DFT results

crystal; system; functional; remark; segregation energy from the film's middle (negative if favorable) [eV per In]
a free-standing (101) film of 6 cation layers cut from tetragonal (P42/nmc) ZrO2; indexed on a 3.6 × 3.6 × 5.2 Å cell, bare, doped with 2 In for Zr and 1 O vacancy per 45 Å² cell, dopants in the second cation layer; r2SCAN on r2SCAN+rVV10 geometries; "the same calculation in r2SCAN+rVV10 missed its lab check; the doped film is only metastable with the dopants in the middle; includes a rearrangement of a face with the dopants in the middle"; -0.422